Simulation summary

We ran HSE06 (partly with r2SCAN force constants) + T-matrix and Boltzmann transport on a sulfur atom occupying an oxygen lattice site in indium gallium zinc oxide [R3m, rhombohedral] (ordered model, O site with 1 Ga and 3 Zn nearest neighbors, neutral defect density 1e20 cm⁻³, isotropic average) (remark: the same calculation in r2SCAN missed its lab check; the real, disordered material conducts heat much less well) and found that its lattice thermal conductivity κ_L at 200 K is 36.6 W m-1 K-1, its lattice thermal conductivity κ_L at 400 K is 15.9 W m-1 K-1 and its lattice thermal conductivity κ_L at 600 K is 10.2 W m-1 K-1.
When an iron atom occupying an indium lattice site in indium arsenide (neutral charge state, spin moment 5 μ_B, defect density 1×10²⁰ cm⁻³) is calculated with HSE06 (partly with r2SCAN force constants) + T-matrix and Boltzmann transport (remark: the same calculation in r2SCAN missed its lab check; leaves out scattering by the defect's spin or reorientation), the lattice thermal conductivity κ_L at 200 K is 30.5 W m-1 K-1, the lattice thermal conductivity κ_L at 400 K is 15.6 W m-1 K-1 and the lattice thermal conductivity κ_L at 600 K is 10.0 W m-1 K-1.
We ran HSE06 (partly with r2SCAN force constants) + T-matrix and Boltzmann transport on the fluorine interstitial in silicon (charge state -1, free-carrier scattering neglected, defect concentration 1 × 10²⁰ cm⁻³) (remark: the same calculation in r2SCAN missed its lab check on dopants that give free carriers) and found that its lattice thermal conductivity κ_L at 200 K is 179 W m-1 K-1, its lattice thermal conductivity κ_L at 400 K is 83.3 W m-1 K-1 and its lattice thermal conductivity κ_L at 600 K is 55.5 W m-1 K-1.
We ran r2SCAN + T-matrix and Boltzmann transport on Mn on Ga's site in wurtzite GaN [P63mc] (neutral, 4 unpaired electrons, 1e20 defects/cm³, averaged over directions) (remark: this method missed its lab check; leaves out scattering by the defect's spin or reorientation) and found that its lattice thermal conductivity κ_L at 200 K is 173 W m-1 K-1, its lattice thermal conductivity κ_L at 400 K is 102 W m-1 K-1 and its lattice thermal conductivity κ_L at 600 K is 73.2 W m-1 K-1.
When V_C in 3C-silicon carbide (charge state +2, free-carrier scattering neglected, defect concentration 1 × 10²⁰ cm⁻³) is calculated with HSE06 (partly with r2SCAN force constants) + T-matrix and Boltzmann transport (remark: the same calculation in r2SCAN missed its lab check on dopants that give free carriers; the defect's scattering is probably a little low; may not be converged in the phonon mesh; from a small supercell, whose images affect the defect strongly; a lower structure may have been missed; this charge state may not be the stable one), the lattice thermal conductivity κ_L at 200 K is 338 W m-1 K-1, the lattice thermal conductivity κ_L at 400 K is 183 W m-1 K-1 and the lattice thermal conductivity κ_L at 600 K is 131 W m-1 K-1.
We ran r2SCAN + T-matrix and Boltzmann transport on Sb on B's site in BN [F-43m] (neutral, 1e20 defects/cm³) (remark: this method missed its lab check) and found that its lattice thermal conductivity κ_L at 200 K is 284 W m-1 K-1, its lattice thermal conductivity κ_L at 400 K is 195 W m-1 K-1 and its lattice thermal conductivity κ_L at 600 K is 181 W m-1 K-1.
We ran PBEsol (partly with r2SCAN force constants) + T-matrix and Boltzmann transport on the silicon interstitial in carbon [Fd-3m, cubic] (q = -1, S = 1/2, n_def = 1 × 10²⁰ cm⁻³, no scattering by free electrons or holes) (remark: the same calculation in r2SCAN missed its lab check on dopants that give free carriers; leaves out scattering by the defect's spin or reorientation; from a small supercell, whose images affect the defect strongly) and found that its lattice thermal conductivity κ_L at 200 K is 879 W m-1 K-1, its lattice thermal conductivity κ_L at 400 K is 421 W m-1 K-1 and its lattice thermal conductivity κ_L at 600 K is 360 W m-1 K-1.
When Mg on In's site in wurtzite InN [P63mc] (charge -1, no free-carrier scattering, 1e20 defects/cm³, averaged over directions) is calculated with PBEsol (partly with r2SCAN force constants) + T-matrix and Boltzmann transport (remark: the same calculation in r2SCAN missed its lab check on dopants that give free carriers; the defect's scattering is probably a little low; the host's gap nearly or wholly closes in this functional), the lattice thermal conductivity κ_L at 200 K is 96.9 W m-1 K-1, the lattice thermal conductivity κ_L at 400 K is 49.1 W m-1 K-1 and the lattice thermal conductivity κ_L at 600 K is 33.0 W m-1 K-1.
We ran PBEsol (partly with r2SCAN force constants) + T-matrix and Boltzmann transport on a calcium atom occupying an aluminum lattice site in aluminum nitride (charge state -1, free-carrier scattering neglected, defect concentration 1 × 10²⁰ cm⁻³, directionally averaged) (remark: the same calculation in r2SCAN missed its lab check on dopants that give free carriers; the defect's scattering is probably a little low) and found that its lattice thermal conductivity κ_L at 200 K is 220 W m-1 K-1, its lattice thermal conductivity κ_L at 400 K is 114 W m-1 K-1 and its lattice thermal conductivity κ_L at 600 K is 79.6 W m-1 K-1.
When a cobalt atom occupying a boron lattice site in cubic boron arsenide [F-43m, cubic] (charge state -1, 3 unpaired electrons, free-carrier scattering neglected, defect concentration 1 × 10²⁰ cm⁻³) is calculated with PBEsol (partly with r2SCAN force constants) + T-matrix and Boltzmann transport (remark: the same calculation in r2SCAN missed its lab check on dopants that give free carriers; leaves out scattering by the defect's spin or reorientation; from a small supercell, whose images affect the defect strongly), the lattice thermal conductivity κ_L at 200 K is 217 W m-1 K-1, the lattice thermal conductivity κ_L at 400 K is 135 W m-1 K-1 and the lattice thermal conductivity κ_L at 600 K is 104 W m-1 K-1.
We ran HSE06 (partly with r2SCAN force constants) + T-matrix and Boltzmann transport on an oxygen atom occupying a germanium lattice site in zinc-blende Ge0.5Si0.5 [F-43m, cubic] (ordered structure, neutral defect, O relaxed off-site, resembling an interstitial–vacancy pair, defect concentration 1×10²⁰ cm⁻³) (remark: the same calculation in r2SCAN missed its lab check; from a small supercell, whose images affect the defect strongly; the real, disordered material conducts heat much less well) and found that its lattice thermal conductivity κ_L at 200 K is 46.9 W m-1 K-1, its lattice thermal conductivity κ_L at 400 K is 28.4 W m-1 K-1 and its lattice thermal conductivity κ_L at 600 K is 22.1 W m-1 K-1.
When an antimony atom occupying an indium lattice site in indium phosphide (charge state +2, free-carrier scattering neglected, defect concentration 1 × 10²⁰ cm⁻³) is calculated with PBEsol (partly with r2SCAN force constants) + T-matrix and Boltzmann transport (remark: the same calculation in r2SCAN missed its lab check on dopants that give free carriers; the defect's scattering is probably a little low), the lattice thermal conductivity κ_L at 200 K is 50.4 W m-1 K-1, the lattice thermal conductivity κ_L at 400 K is 24.3 W m-1 K-1 and the lattice thermal conductivity κ_L at 600 K is 15.0 W m-1 K-1.
We ran PBEsol (partly with r2SCAN force constants) + T-matrix and Boltzmann transport on Mg on In's site in bixbyite In2O3 [Ia-3] (C2-symmetric In site, charge +1, no free-carrier scattering, 1e20 defects/cm³) (remark: the same calculation in r2SCAN missed its lab check on dopants that give free carriers; the defect's scattering is probably a little low) and found that its lattice thermal conductivity κ_L at 200 K is 17.2 W m-1 K-1, its lattice thermal conductivity κ_L at 400 K is 8.24 W m-1 K-1 and its lattice thermal conductivity κ_L at 600 K is 5.66 W m-1 K-1.
When the aluminum interstitial in zinc-blende boron phosphide [F-43m, cubic] (charge state +3, free-carrier scattering neglected, defect concentration 1 × 10²⁰ cm⁻³) is calculated with r2SCAN + T-matrix and Boltzmann transport (remark: this method missed its lab check on dopants that give free carriers), the lattice thermal conductivity κ_L at 200 K is 403 W m-1 K-1, the lattice thermal conductivity κ_L at 400 K is 180 W m-1 K-1 and the lattice thermal conductivity κ_L at 600 K is 124 W m-1 K-1.
When a tungsten atom occupying a gallium lattice site in gallium phosphide (charge state +1, 2 unpaired electrons, free-carrier scattering neglected, defect concentration 1 × 10²⁰ cm⁻³) is calculated with PBEsol (partly with r2SCAN force constants) + T-matrix and Boltzmann transport (remark: the same calculation in r2SCAN missed its lab check on dopants that give free carriers; the defect's scattering is probably a little low; leaves out scattering by the defect's spin or reorientation; from a small supercell, whose images affect the defect strongly), the lattice thermal conductivity κ_L at 200 K is 46.7 W m-1 K-1, the lattice thermal conductivity κ_L at 400 K is 26.6 W m-1 K-1 and the lattice thermal conductivity κ_L at 600 K is 19.2 W m-1 K-1.
When Zr on Zn's site in wurtzite ZnO [P63mc] (charge +2, no free-carrier scattering, 1e20 defects/cm³, averaged over directions) is calculated with HSE06 (partly with r2SCAN force constants) + T-matrix and Boltzmann transport (remark: the same calculation in r2SCAN missed its lab check on dopants that give free carriers; the defect's scattering is probably a little low; the change in the bonds probably reaches beyond the atoms calculated), the lattice thermal conductivity κ_L at 200 K is 49.2 W m-1 K-1, the lattice thermal conductivity κ_L at 400 K is 25.5 W m-1 K-1 and the lattice thermal conductivity κ_L at 600 K is 16.9 W m-1 K-1.